Calculations on Ge substituting for N (site 2 of 2) in beta-Sn3N4 [P63/m] (1 in 16) with DFT-r2SCAN (remark: doubtful) yield a net spin moment of the cell of 0.333 μB and a largest spin moment on one atom of 0.019 μB.

Calculations on an atomically thin sheet of ZrTiSe4 with DFT-PBEsol (remark: doubtful: the cell and its end members may not have kept one structure) yield an energy of mixing from TiSe2 and ZrSe2 as such sheets of 19.82 meV/atom.